Computed values

| Compound | Case | Theory | Remark | Result |
|---|---|---|---|---|
| an O vacancy with added Cl near the interface of Si4O5N2 on Si(001) | 0.3 Å into the amorphous Si4O5N2 from interface 1 | HSE06 hybrid DFT | one site in one model; its depth differs with its charge; not checked against measurements | energy required to remove the Cl atom to a free neutral atom at fixed defect charge 0 1.87 eV; E<sub>b</sub> vs. free Cl atom (E<sub>F</sub> at Si midgap, positive if bound) 1.87 eV |
| near-interface Ga dangling bond (three N neighbours) with an extra Cl, SiO<sub>2</sub> on polar-face GaN | at a depth of 0.6 Å in GaN, measured from interface 1 between its Ga face (0001) and SiO<sub>2</sub> | HSE06 hybrid DFT | one site in one model; the site was built around H, so may be tight; a lower structure may be missing; the passivant also bonds to other atoms; not checked against measurements | energy required to remove the Cl atom to a free neutral atom at fixed defect charge +1 0.76 eV |